Simulation summary

At the PBE0-D3(BJ)/SMD//B3LYP-D4 level, the aqueous cleavage of the P-O bond of PO(OH)2-OSi(OH)3 (a cluster model of phosphosilicate glass) by F⁻ (3 further explicit waters, etchant at 1 mol/L, an alternative to the lowest path found, dissociative path) (remark: this method missed its lab check; rough, as a constrained structure stands in for a saddle) shows a Gibbs energy barrier at 25 °C (largest rise from the reactants or any minimum reached first) of 150.8 kJ/mol.
At the ωB97M-V/C-PCM//B3LYP-D4 level, hydrolysis of the Si–O bond in the SiO$_2$ cluster model Si(OH)$_2$F-OSi(OH)$_3$ by H2O in aqueous solution (3 further explicit waters, in pure water, an alternative to the lowest path found, associative path) (remark: this method missed its lab check) shows a Gibbs energy barrier at 25 °C (largest rise from the reactants or any minimum reached first) of 57.1 kJ/mol.